First-principles data

At the DFT (PBE) level, ordered GaP₀.₅Sb₀.₅ (P4̄m2) (+2.4% biaxial strain in the (001) plane) shows an energy relative to the unstrained cell of 7.995 meV/atom and a mean in-plane stress, positive in tension of 2.154 GPa. According to DFT-LDA, Ga₄P₂AsSb (P4̄2m) (remark: doubtful: the gap is so narrow that the bands may be inverted) has a mean electron effective mass of 0.04 m_e. At the DFT (PBEsol) level, MgCdSn₂O₆ (R3) shows a hole mass (harmonic mean over directions) of 2.279 m_e. At the rigid-ion Morse (force field) level, GeSiO4 (P321) (P321 order with 25% unlike pairs) (remark: doubtful) shows an energy relative to the P63 order of 12.71 meV/atom. According to DFT (PBE), AsSe (Fm3̄m) has a shear modulus (Hill average) of 16.65 GPa, a Young's modulus (Hill average) of 46.34 GPa, an elastic constant C11 of 140.3 GPa, an elastic constant C12 of 36.71 GPa, an elastic constant C44 of 5.86 GPa and a Poisson's ratio (Hill average) of 0.392. Measurements on AsSe (amorphous) find a Young's modulus of 12.96 GPa. According to DFT (PBEsol), Sc₅GaN₆ (P4/mmm) has a volume of 11.0 Å³/atom. At the r2SCAN meta-GGA level, AuTlAsCl (P3m1) shows a density of states within about 0.2 eV of the Fermi level of 0.537 states/eV per atom and a mean Fermi velocity of 3.209 10⁵ m/s. According to EAM (force field), Fe₂PdPt (P3m1) has a shear modulus (Hill average) of 50.33 GPa, a Young's modulus (Hill average) of 137.2 GPa, an elastic constant C11 of 261.0 GPa, an elastic constant C12 of 170.8 GPa, an elastic constant C13 of 105.9 GPa and an elastic constant C33 of 237.7 GPa. At the PET-MAD-S 1.6 (machine-learned potential) level, HfNbN₂ (Ama2) shows a transverse speed of sound in a polycrystal of 4.050 km/s and an elastic Debye temperature of 596.2 K. According to HSE06 hybrid DFT, HfZnO₃ (R32) (+2.25% uniaxial strain along [0001], other dimensions held) has a calculated band gap of 5.11 eV. At the DFT (PBEsol) level, LuFe₄Al₈ (I4/mmm) (at 4 GPa) shows a net magnetic moment of 0.35 μB/atom. At the MACE-MPA-0 (machine-learned potential) level, CdSnO₃ (C2/m) (-1% biaxial strain in the (010) plane) shows a volume of 14.3 Å³/atom.